Simulation summary

When unstrained SiO2 (amorphous, fused silica) is measured, the band gap is 9.0 eV (298 K). According to DFT (PBE), SiO2 in P6222 (-3% biaxial strain in the (10-10) plane) has a calculated bandgap of 5.59 eV. At the PBE0@PBE level, a sheet of PbS shows a calculated bandgap of 2.73 eV. At the DFT (PBEsol) level, Co<sub>3</sub>N<sub>4</sub> in Fd-3m (using the Co<sub>3</sub>O<sub>4</sub> cell parameters) (remark: doubtful) shows a calculated bandgap of 0.00 eV. According to HSE06@PBE, Lu<sub>2</sub>TaNbO<sub>8</sub> in P2 (uniaxial strain ε = -2.25% along [100]) has a calculated bandgap of 5.87 eV. According to rev-vdW-DF2, Mo<sub>2</sub>SSe<sub>3</sub> in Imm2 ((010) biaxial strain, ε<sub>∥</sub> = +2%, ε<sub>⊥</sub> = 0) has a calculated bandgap of 0.55 eV. According to HSE06@PBE, HfZrO<sub>4</sub> in Pc (under biaxial strain of +0.75% in the (010) plane) has a calculated bandgap of 5.88 eV. At the r2SCAN meta-GGA level, Co3PdSi4 in R3 (-2% biaxial strain in the (10-10) plane) shows a calculated bandgap of 0.00 eV. According to HSE06@PBE, SnSi<sub>5</sub>C<sub>6</sub> in P3m1 has a calculated bandgap of 1.59 eV. According to PBE+D3(BJ), Mo<sub>4</sub>S<sub>5</sub>Te<sub>3</sub> in Pm has a calculated bandgap of 0.20 eV. At the DFT-LDA level, TiSnSi2O8 in C2 (on the lattice of SnSi2GeO8) shows a calculated bandgap of 3.41 eV. At the PBE+D3 level, CuInBr4 in C2/m shows a calculated bandgap of 0.16 eV. According to rev-vdW-DF2, WMo<sub>3</sub>SeTe<sub>7</sub> in P3m1 (under biaxial strain of -0.75% in the (0001) plane) has a calculated bandgap of 0.60 eV. At the r2SCAN meta-GGA level, a freestanding sheet of SnTa<sub>2</sub>S<sub>4</sub>Se<sub>2</sub> shows a calculated bandgap of 0.00 eV. According to HSE06@PBE, BaSrHf2O6 in Imm2 has a calculated bandgap of 5.66 eV. At the DFT (PBEsol) level, a freestanding sheet of ZrTiTe<sub>4</sub> (-1.2% equibiaxial in-plane strain) shows a calculated bandgap of 0.00 eV. At the HSE06 hybrid DFT level, WMo2Si6 in C222 (-4.5% uniaxial strain along [010]) shows a calculated bandgap of 0.51 eV.